DFT results

DFT-r2SCAN run on Bi4GaPd15 [No. 123] finished: theoretical band gap = 0.00 eV
DFT-r2SCAN run on Ga2PtRhFe2Ti2 [No. 115] finished: Pt 5d electron count per atom (filled states) = 8.9, occupied Pt 5d band centre relative to EF = -4.48 eV, Ga 4s electron count per atom (filled states) = 1.2, occupied Ga 4s band centre relative to EF = -7.63 eV, Ga 4p electron count per atom (filled states) = 2.6, occupied Ga 4p band centre relative to EF = -3.70 eV
r2SCAN shifted to the HSE06 gap run on CuDyPbSe3 [No. 62] finished: refractive index n along [100] at λ = 589 nm = 3.47, index of refraction for b-polarized light (589 nm) = 3.68, refractive index along the c axis at 589 nm = 3.45
DFT-r2SCAN run on TiCuBi2O6 [No. 14] finished: absolute value of the spin moment μS at the Cu site (SOC included) = 0.66 μB
r2SCAN+rVV10 run on CsNiCl3-type cesium cadmium bromide finished: average Bader volume per Cs atom = 39.5 Å3, average Bader volume per Cd atom = 16.4 Å3, average Bader volume per Br atom = 37.4 Å3
DFT-r2SCAN run on Co5ZrP2 [No. 71] finished: zirconium 4d density of states at the Fermi energy per eV per zirconium atom = 0.23, cobalt 3d density of states at the Fermi energy per eV per cobalt atom = 0.69, phosphorus 3p density of states at the Fermi energy per eV per phosphorus atom = 0.077
r2SCAN+rVV10 run on CsEuSiS4 [P212121] finished: Nv at 300 K = 1.3e+20 cm⁻³, ΔE to next VB (same spin) = 0.00 eV, absolute energy difference between the majority- and minority-spin VBMs = 0.20 eV
DFT-r2SCAN run on Y4PdGa3 [Pmm2] finished: plasma energy ħω_p = 2.51 eV, r.m.s. Fermi speed = 2.77 ×10⁵ m/s, product of resistivity and mean free path = 23.7 ×10⁻¹⁶ Ω m², lowest Drude plasma frequency = 1.46 eV, largest principal value of ωp = 3.20 eV, resistivity–mean free path product along the best axis = 15.2 ×10⁻¹⁶ Ω m²
r2SCAN+U run on Ca3Cu2NiP4O16 [No. 4] finished: saturation magnetisation μ_0M_s = 0.073 T
r2SCAN+rVV10 shifted to the HSE06 gap run on C12H18 [No. 148] finished: optical absorption edge at 1 μm⁻¹ (direct transitions only) = 4.97 eV, theoretical offset of the absorption onset above the band gap = 0.03 eV, optical absorption edge at 10 μm⁻¹ (direct transitions only) = 5.02 eV, optical absorption coefficient for vertical transitions at a wavelength of 589 nm = 0.00 per μm, maximum theoretical PV efficiency for a 0.5-micrometer-thick absorber (direct absorption only) = 0.0 %
DFT-r2SCAN run on In12Sn3Sb [P4/mmm] finished: average Bader volume per In atom = 25.9 Å3, average Bader volume per Sn atom = 29.1 Å3, average Bader volume per Sb atom = 32.4 Å3
DFT-r2SCAN run on YGaO3 [R-3c] finished: density-of-states mass of conduction electrons = 0.55 m_0, NC (300 K) = 1e+19 cm⁻³, energy offset of the second conduction band from the first = 0.48 eV, effective mass of holes = 2.2 m_0, valence-band density-of-states effective mass = 6.8 m_0, Nv at 300 K = 4.4e+20 cm⁻³
r2SCAN+U run on GeVO(PO4) [P-1] finished: magnitude of the V quadrupole coupling constant = 7.46 MHz, highest nuclear quadrupole resonance frequency of vanadium = 1.59 MHz, zz component of the P electric-field-gradient tensor in its principal axis system = -1.63 ×10²¹ V/m², asymmetry parameter of the electric field gradient at P = 0.77
DFT-r2SCAN run on LaH(CN2) [No. 11] finished: C–N nearest-neighbor distance = 1.23 Å, La–H nearest-neighbor distance = 2.34 Å
DFT-r2SCAN run on Ir2ZnBa4O10 [No. 36] finished: energy above hull (E_hull) = 20 meV atom⁻¹, cohesive energy of the solid = 5.11 eV atom⁻¹, ρ_calc = 7.47 g/cm^3, SOC-corrected formation energy = -2.051 eV atom⁻¹
r2SCAN+rVV10 shifted to the HSE06 gap run on La2BaSe4 [No. 122] finished: static refractive index n(0) = 2.69, ion-clamped dielectric constant = 7.22, optical constant n at 589 nm = 2.93, birefringence Δn at long wavelengths = 0.017, optical anisotropy Δn (589 nm) = 0.030, optical absorption edge at 1 μm⁻¹ (direct transitions only) = 2.79 eV